First-principles data

## a-GaZnO (Ga:Zn = 5:1), O atom (bonded to 3 Ga; 3.23 Å from the defect) at an O vacancy with one H 2.2 Å away (charge -1; as H on metal; the missing O was bonded to 2 Ga and 1 Zn; the metals nearest to the vacant site are Ga at 1.6 Å, Ga at 1.7 Å, Zn at 2.4 Å, Ga at 3.0 Å and Ga at 3.1 Å)
r2SCAN results
remark: not checked against measurements; a learned potential made the glass; metals trap two of the electrons; without the cell's charged background, about 0.2 eV higher per unit of positive charge; with the core hole its sign may differ
ΔEB(O 1s, initial state) with respect to the pristine-film O average: -0.83 eV
initial-state contribution to the O 1s binding energy shift, referenced to the same atom with no defect present: -0.20 eV

## a-InGaO (In:Ga = 2:1), O atom (bonded to 1 In and 2 Ga; 3.24 Å from the defect) at an O vacancy holding one H (charge -1; as H on metal; the missing O was bonded to 2 In and 2 Ga; nearest metals In at 1.9 Å, Ga at 2.1 Å, In at 2.2 Å, Ga at 2.3 Å and Ga at 3.4 Å)
r2SCAN results
remark: not checked against measurements; a learned potential made the glass; it may ionize in a larger cell; metals trap two of the electrons, and in HSE06 such forms are almost never as stable as charge +1; includes a lasting rearrangement of the glass; without the cell's charged background, about 0.2 eV higher per unit of positive charge; with the core hole its sign may differ
ΔEB(O 1s, initial state) with respect to the pristine-film O average: 0.07 eV
initial-state contribution to the O 1s binding energy shift, referenced to the same atom with no defect present: -0.04 eV